Calculated properties

crystal & functional & energy relative to the initial configuration [eV] \\
\hline
Si: silicon with 1 F and 2 Si added, structure 05c48e & PBEsol & -0.36 \\